Simulation summary

HSE06 predicts that N substituting for Se in AgIn₅S₄Se₄ [P4̄2m] (sublattice concentration 1/8) (remark: doubtful: it includes the strain energy of another functional's geometry) has a substitution energy E_sub of 3.45 eV.
LDA predicts that Ga substituting for Sn (site 2 of 2) in SnSi3 [P-4m2] (1 in 6) (remark: doubtful: it includes the strain energy of another functional's geometry) has a substitution energy E_sub of -0.19 eV.
BEEF-vdW gives Ta substituting for Pd in In₃Pd₂ [P3̄m1] (sublattice concentration 1/12) (remark: doubtful: it includes the strain energy of another functional's geometry) a substitution energy E_sub of 2.73 eV.
HSE06 predicts that Ga substituting for In in Ag₂In₄Sc [P4/mmm] (sublattice concentration 1/16) (remark: doubtful: it includes the strain energy of another functional's geometry) has a substitution energy E_sub of 0.08 eV.